Simulation summary

rigid-ion Morse (force field) predicts that the (010) facet of Mg$_2$ZnO$_3$ (Immm, #71) (4.3 Å thin film) has a surface energy per unit area of 1.1 J m-2.
DFT (PBEsol) predicts that the (110) facet of TiTaGe$_2$Si$_2$ (F222, #22) (4.2 Å thin film) has a surface energy per unit area of 1.5 J m-2.
DFT-LDA gives the (110) facet of MnNiAl$_2$ (P4/mmm, #123) (9.9 Å thin film) (remark: doubtful: it includes the strain energy of another functional's geometry) a surface energy per unit area of 2.2 J m-2.
DFT (PBE) gives the (100) facet of B31 nickel monosilicide (10.2 Å thin film) a surface energy per unit area of 2.1 J m-2.
RPBE gives the (100) surface of TiVSi2 (Immm) (5.1 Å film) (remark: doubtful: it includes the strain energy of another functional's geometry) a surface energy per unit area of 1.5 J m-2.
revPBE predicts that the (010) surface of beta-Ag2Te (P21/c) (4.4 Å film) (remark: doubtful: it includes the strain energy of another functional's geometry) has a surface energy per unit area of 0.2 J m-2.
PET-MAD-S 1.6 (machine-learned potential) predicts that the (010) surface of B4N3P (Cm) (5.4 Å film) has a surface energy per unit area of -1.2 J m-2.
DFT (PBE) gives the (10$\bar{1}$0) facet of NiPt (R$\bar{3}$m, #166) (4.7 Å thin film) a surface energy per unit area of 1.9 J m-2.
DFT (PBE) predicts that the (001) facet of rock-salt gadolinium nitride (5.0 Å thin film) has a surface energy per unit area of 0.8 J m-2.
DFT (PBEsol) predicts that the (11$\bar{2}$0) facet of silver indium sulfide (P3m1, #156) (6.1 Å thin film) has a surface energy per unit area of 0.3 J m-2.
PET-OMAD-S (machine-learned potential) gives the (010) facet of ordered Sb$_2$S$_{1.5}$Te$_{1.5}$ (C2/m, #12) (4.1 Å thin film) a surface energy per unit area of 0.2 J m-2.
DFT (PBE) gives the (110) facet of NaLiGaH$_2$ (I4mm, #107) (4.3 Å thin film) a surface energy per unit area of 0.3 J m-2.
MACE-MPA-0 (machine-learned potential) gives the (10-10) surface of LaScO3 (P63/mmc) (9.7 Å film) a surface energy per unit area of 0.7 J m-2.
DFT (PBE) predicts that the (110) facet of B1 cadmium sulfide (5.7 Å thin film) (remark: doubtful: it includes the strain energy of another functional's geometry) has a surface energy per unit area of 0.7 J m-2.
DFT (PBEsol) gives the (010) facet of TiNbO$_4$ (Pnc2, #30) (4.7 Å thin film) a surface energy per unit area of 1.3 J m-2.
DFT (PBEsol) predicts that the (110) surface of ScAlN2 (P4/mmm) (4.3 Å film) has a surface energy per unit area of 1.2 J m-2.
SevenNet-0 (machine-learned potential) gives the (010) facet of Ru$_5$Pt (Pmmn, #59) (19.3 Å thin film) a surface energy per unit area of 2.8 J m-2.
DFT (PBE) gives the (001) facet of MgMnGe (P4/nmm, #129) (6.4 Å thin film) (remark: doubtful: it includes the strain energy of another functional's geometry) a surface energy per unit area of 0.9 J m-2.
PBE+D3 gives the (11$\bar{2}$0) facet of wurtzite aluminum antimonide (P6$_3$mc, #186) (4.4 Å thin film) (remark: doubtful: it includes the strain energy of another functional's geometry) a surface energy per unit area of 0.6 J m-2.
DFT (PBEsol) predicts that the (110) surface of zinc-blende AlP (F-43m) (11.6 Å film) has a surface energy per unit area of 1.0 J m-2.
DFT (PBE) predicts that the (110) facet of Ta$_5$As$_4$ (I4/m, #87) (6.9 Å thin film) (remark: doubtful: it includes the strain energy of another functional's geometry) has a surface energy per unit area of 1.0 J m-2.
PET-OMAD-S (machine-learned potential) predicts that the (100) facet of Pt$_3$Ge$_2$ (Cmcm, #63) (7.1 Å thin film) has a surface energy per unit area of 1.2 J m-2.
DFT (PBE) predicts that the (001) facet of magnesium titanate (C2/m, #12) (5.9 Å thin film) has a surface energy per unit area of 0.8 J m-2.
DFT (r2SCAN) predicts that the (010) surface of PdSn (Pnma) (7.9 Å film) has a surface energy per unit area of 1.1 J m-2.
DFT (PBEsol) gives the (001) surface of rock-salt TiC (Fm-3m) (8.6 Å film) a surface energy per unit area of 1.9 J m-2. Measurements on TiC (Fm-3m) find a mean surface energy of 1.19 J/m² (face).
DFT (PBEsol) gives the (11$\bar{2}$0) facet of CSi$_3$ (P3m1, #156) (8.5 Å thin film) a surface energy per unit area of 0.8 J m-2.
DFT (PBEsol) predicts that the (101) facet of RbAu$_4$In$_2$ (I4/mcm, #140) (12.1 Å thin film) has a surface energy per unit area of 0.7 J m-2.
SevenNet-0 (machine-learned potential) gives the (010) facet of CoNiSi$_2$ (Pmc2$_1$, #26) (5.8 Å thin film) a surface energy per unit area of 2.8 J m-2.
CHGNet 0.3.0 (machine-learned potential) gives the (001) facet of Hf$_2$S$_3$O (P2$_1$, #4) (6.6 Å thin film) a surface energy per unit area of 0.5 J m-2.
MACE-MPA-0 (machine-learned potential) gives the (11$\bar{2}$0) facet of ordered Mg$_{0.5}$Zn$_{0.5}$O (P3m1, #156) (6.6 Å thin film) a surface energy per unit area of 1.1 J m-2.
LDA (VWN) gives the (110) facet of ordered In$_{0.5}$Ga$_{0.5}$ (Pm$\bar{3}$m, #221) (15.0 Å thin film) (remark: doubtful: it includes the strain energy of another functional's geometry) a surface energy per unit area of 0.5 J m-2.
DFT (PBE) predicts that the (11-20) surface of ZnSiN2 (R3m) (7.7 Å film) (remark: doubtful: it includes the strain energy of another functional's geometry) has a surface energy per unit area of 1.0 J m-2.